Simulation summary

InGaZnO4 in the amorphous state, O atom (bonded to 2 In and 1 Ga; 3.02 Å from the defect) at interstitial H (charge -1; as a hydroxyl; nearest metals Ga at 2.4 Å, In at 2.6 Å, Ga at 2.7 Å, Zn at 2.8 Å and In at 3.3 Å)
functional: LAK on r2SCAN geometries
remark: such values missed their lab check; a learned potential made the glass; it may ionize in a larger cell; metals trap two of the electrons, and in HSE06 such forms are almost never as stable as charge +1
¹⁷O quadrupole coupling constant (C_Q): 5.54 MHz